{"compound": "YMg3Al5Si3N12", "space_group": "P1", "method": "DFT (r2SCAN)", "electronic permittivity": 4.38, "lowest optical vibration at Γ [cm⁻¹]": 125, "highest vibration at Γ, with the longitudinal shift [cm⁻¹]": 1028, "mean frequency of the polar vibrations [cm⁻¹]": 385}
{"compound": "rhombohedral sodium antimonate (NaSbO3)", "space_group": "R-3c", "method": "DFT (r2SCAN)", "electron effective mass [electron masses]": 0.47}
{"compound": "rhombohedral lithium indium diselenide (LiInSe2)", "space_group": "R-3m", "method": "r2SCAN+rVV10", "remark": "without LO-TO splitting", "highest zone-center phonon [cm⁻¹]": 275}
{"compound": "rhombohedral UScC2", "space_group": "R-3m", "system": "wavelength: 633, thickness: 10", "method": "DFT (PBEsol)", "mean absorption of a small sphere in water from 400 to 700 nm [μm² per μm³]": 12.2, "mean absorption of a small sphere in water from 700 to 1350 nm [μm² per μm³]": 5.8, "mean ε2 of the transitions between bands from 800 to 2500 nm": 17.6}
{"compound": "tetragonal Li2HgSiTe4", "space_group": "I-42m", "method": "hybrid DFT (HSE06)", "calculated least direct gap [eV]": 1.57}
{"compound": "double perovskite Ba2YBiO6", "space_group": "Fm-3m", "method": "r2SCAN+rVV10", "formation energy [eV per atom]": -2.74}
{"compound": "tetragonal Li2CoH4", "space_group": "I4/mmm", "method": "DFT (r2SCAN)", "formation energy [eV per atom]": -0.34}
{"compound": "CI4", "space_group": "I-42m", "method": "r2SCAN+D4", "volume [Å³ per atom]": 38.0}
{"compound": "orthorhombic Rb2HfSe3", "space_group": "Cmcm", "method": "r2SCAN+rVV10", "magnetic moment [μB per atom]": 0.00}
{"compound": "orthorhombic Na2ZnSe2", "space_group": "Cmc2_1", "method": "r2SCAN+rVV10", "density [g/cm³]": 3.96, "energy above competing phases [meV/atom]": 1, "cohesive energy [eV/atom]": 2.98}
{"compound": "cubic ZrNbZn4", "space_group": "F-43m", "method": "DFT (r2SCAN)", "largest atomic moment [μB]": 0.88, "magnetisation [T]": 0.00, "size of the spin polarisation at Fermi level [%]": 0.0, "lead of parallel spins over the best other order [meV per magnetic atom]": -44}
{"compound": "monoclinic Zn2(NH2)F3", "space_group": "Pc", "method": "r2SCAN, of the electrons alone, at long wavelengths", "birefringence": 0.047, "refractive index": 1.599}
{"compound": "rhombohedral Ba2TaSbO6", "space_group": "R3", "method": "a calculation of effective masses (r2SCAN on HSE06's structure, without spin-orbit coupling)", "hole mass in the lightest direction [mₑ]": 0.76, "hole mass in the heaviest direction [mₑ]": 1.01, "holes' distance to the next band at their edge [eV]": 1.95, "electrons' least distance to the next band, among the states near their edge [eV]": 0.25, "holes' least distance to the next band, among the states near their edge [eV]": 1.80}
{"compound": "hexagonal Ba2MgCl6", "space_group": "P-62m", "method": "r2SCAN+rVV10", "magnetic moment [μB per atom]": 0.00}
{"compound": "trigonal scandium oxysulfide (Sc2O2S)", "space_group": "P-3m1", "method": "LAK", "calculated band gap in LAK [eV]": 2.63}
{"compound": "hexagonal YTc3B2", "space_group": "P6/mmm", "method": "DFT (r2SCAN)", "magnetic moment [μB per atom]": 0.00}